Calculated properties

When Cl substituting for C in Ta2GaC MAX phase (P63/mmc) (1 in 8) is calculated with MS-B86bl, the DOS within ~0.4 eV of EF is 0.362 states/eV per atom.
When tetragonal AgAl4Cu3La2 (P-4m2) is calculated with WC, the DOS within ~0.4 eV of EF is 0.650 states/eV per atom.
We ran HSE06 on Pb_Zr in trigonal N3Sc2Zr (P-3m1) (1-in-4 replacement) and found that its DOS within ~0.4 eV of EF is 0.126 states/eV per atom.
When trigonal PtSe4Sn (P-3m1) is calculated with rVV10, the DOS within ~0.4 eV of EF is 0.215 states/eV per atom.
When a substitutional vanadium impurity at the niobium site in cubic AuNb3 (Pm-3n) (8.33% V doping) is calculated with r2SCAN, the DOS within ~0.4 eV of EF is 1.044 states/eV per atom, the near-EF spin polarization is 8.84 %, the total spin moment ms of the cell is 3.818 Bohr magnetons and the max. atomic spin moment ms is 1.621 Bohr magnetons.
When trigonal GaGeSb (P-3m1) is calculated with HSE06, the DOS within ~0.4 eV of EF is 0.052 states/eV per atom.
When Rh_Au⁰ in tetragonal AuIn4Rh5 (P4/mmm) (40-atom simulation cell) is calculated with r2SCAN, the DOS within ~0.4 eV of EF is 0.573 states/eV per atom.
When Vac_Al⁰ (site 2 of 4) in tetragonal Ag2Al9Ti (P4/mmm) (48-atom simulation cell) is calculated with OFR2, the DOS within ~0.4 eV of EF is 0.422 states/eV per atom.